Task: estimate the PET-OMAD-S (machine-learned potential) result for Ge3Sc8Se4Sn [R-3m, #166].
Answer: bulk modulus K 76 GPa

Q: What does DFT (PBEsol) give for Fe6NiPdPt2 [P4mm, #99]?
A: The bulk modulus K is 213 GPa.

Q: What does PET-OMat-S (machine-learned potential) give for CsCuBr3 (cesium tribromocuprate(II)) [I4/mmm, #139]?
A: The bulk modulus K is 11 GPa.

Task: estimate the DFT (PBEsol) result for Ga4InP5 [I-4m2, #119].
Answer: bulk modulus K 81 GPa

Task: estimate the MACE-MPA-0 (machine-learned potential) result for ZrScCo4Al2 [P4/mmm].
Answer: bulk modulus K 154 GPa

Q: What does MACE-MPA-0 (machine-learned potential) give for MoTaW2 [Imm2, #44]?
A: The bulk modulus K is 329 GPa.

Task: estimate the DFT (PBEsol) result for Au3BaIn2Tl [Pm, #6].
Answer: bulk modulus K 67 GPa

Q: What does SevenNet-0 (machine-learned potential) give for GaIn4P5 [I-4m2, #119]?
A: The bulk modulus K is 58 GPa.

Q: What does PET-OMat-S (machine-learned potential) give for TaNb3Pt5 [Imm2]?
A: The bulk modulus K is 218 GPa.

Q: What does DFT (PBEsol) give for In2AsSb [Pmc21]?
A: The bulk modulus K is 48 GPa.

Task: estimate the PET-OMAD-S (machine-learned potential) result for Ag4Ge5Si3Zr4 [I4mm, #107].
Answer: bulk modulus K 117 GPa

Q: What does PET-MAD-S 1.6 (machine-learned potential) give for Ba2Br2CN2 [C2/m, #12]?
A: The bulk modulus K is 35 GPa.

Task: estimate the DFT (PBEsol) result for AgPdS4V2 [P-3m1, #164].
Answer: bulk modulus K 117 GPa

Q: What does hybrid DFT (HSE06) give for AsAuCs2 [Cmcm, #63]?
A: The bulk modulus K is 17 GPa.

Task: estimate the MACE-MPA-0 (machine-learned potential) result for Hf2O5Zn [Cmcm, #63].
Answer: bulk modulus K 132 GPa

Task: estimate the PET-OMAD-S (machine-learned potential) result for Ga2Hf5Ru4Sc [I4/mmm, #139].
Answer: bulk modulus K 156 GPa

Q: What does DFT (r2SCAN) give for Zr3Sn [Pm-3m]?
A: The bulk modulus K is 105 GPa.

Q: What does DFT (PBEsol) give for BaPt2Y [P4/mmm, #123]?
A: The bulk modulus K is 77 GPa.

Q: What does PET-OMat-S (machine-learned potential) give for Cs2I3K [P-3m1, #164]?
A: The bulk modulus K is 9 GPa.

Task: estimate the SevenNet-0 (machine-learned potential) result for Cd2Zn3Hg3S2Te6 [C2].
Answer: bulk modulus K 38 GPa

Task: estimate the PET-OMAD-S+D3(BJ) (machine-learned potential) result for As3Ca3Mg6P2Sb [P31m, #157].
Answer: bulk modulus K 55 GPa

Task: estimate the DFT (PBEsol) result for CdSn3Te4 [Cmmm, #65].
Answer: bulk modulus K 50 GPa

Q: What does PET-MAD-S 1.6 (machine-learned potential) give for Ag4CuZn5 [P4/mmm]?
A: The bulk modulus K is 94 GPa.

Task: estimate the DFT (PBEsol) result for CuAgZnSnS4 [I-4].
Answer: bulk modulus K 73 GPa